First-principles data

| Compound | Symmetry | Case | Functional | Remark | Surface energy [J/m²] | measured |
|---|---|---|---|---|---|---|
| (100) Ni5In surface | Cmmm | film 3.6 angstroms in thickness | LDA | doubtful: it includes the strain energy of another functional's geometry | 2.22 | - |
| (110) Ir8Cu surface | I4/mmm | film 11.4 angstroms in thickness | HSEsol | doubtful: it includes the strain energy of another functional's geometry | 3.52 | - |
| (001) InP surface | P42/mnm | film 6.2 angstroms in thickness | WC | doubtful: it includes the strain energy of another functional's geometry | 0.73 | InP (F-43m): surface energy 0.86 J/m² (single crystal, (110) face, indentation bend fracture) |
| (001) Ti2TaW2Mo4 surface | C2/m | film 13.4 angstroms in thickness | HSE06 | doubtful: it includes the strain energy of another functional's geometry | 2.81 | - |
| (110) TaIr surface | I41/amd | film 9.6 angstroms in thickness | r2SCAN | - | 2.89 | - |
| (100) CoPSe surface | P21/c | film 16.6 angstroms in thickness | PET-OMat-S (machine-learned potential) | - | 0.50 | - |
| (010) TiWB2 surface | Pmc21 | film 4.5 angstroms in thickness | HSE06 | doubtful: it includes the strain energy of another functional's geometry | 4.22 | - |
| (110) SrAuAg surface | Pnma | film 6.0 angstroms in thickness | HSE06 | doubtful: it includes the strain energy of another functional's geometry | 0.72 | - |